Simulation summary

[DFT (PBEsol)] chalcopyrite magnesium silicon arsenide, (110) surface plane, 8.4 Å thick: ionization energy = 5.20 eV
[PBE+D3(BJ)] Sn₃Sr₂BaO₉ in P3̄m1: hole mass (harmonic mean over directions) = 1.026 m_e
[hybrid DFT (HSE06)] Ti₂CaSrO₆ in I4̄2m, (100) surface plane, 10.9 Å thick: calculated band gap = 4.10 eV
[SevenNet-0 (machine-learned potential)] scandium orthotantalate (ScTaO₄) in C2/c, (010) surface plane, 10.8 Å thick: surface energy = 0.81 J/m2
[DFT (PBEsol)] fluorite-type CoSi2 in Fm-3m, (111) surface, 18.4 Å film: work function = 5.16 eV; vs lab value: CoSi2 (Fm-3m): work function 4.4 eV
[DFT (PBE)] Ti₂Hf₃N₅ in R3̄m, neutral N monovacancy (site 1 of 3), 40-atom host supercell, chemical potentials taken from the elemental phases (remark: doubtful): defect formation energy = 2.77 eV
[rev-vdW-DF2] Ge₄SSe₃ in Pm: hole mass (harmonic mean over directions) = 0.537 m_e, shear modulus (Hill average) = 18.54 GPa, Young's modulus (Hill average) = 46.04 GPa, Poisson's ratio (Hill average) = 0.242
[hybrid DFT (HSE06)] IrCoCl₆ in C2, ultrathin sheet, layer number N = 1: calculated band gap = 2.59 eV